TlGaF6 (space group R-3) ((0001) in-plane biaxial strain of +1.5%) was studied in optB88-vdW, where its CBM effective mass equals 0.63 m0.